Calculated properties

When a sheet of monoclinic Hf4Se3S5 (Cm) (1 layer thick) is calculated with HSE06@PBE, the electron affinity is 4.80 eV.